Computed values

HSE predicts that RbHgSbCl6 (P312) has a theoretical Eg^dir of 3.71 eV, a theoretical E_gap with SO coupling of 3.40 eV and a theoretical spin-orbit-corrected direct band-gap energy of 3.70 eV.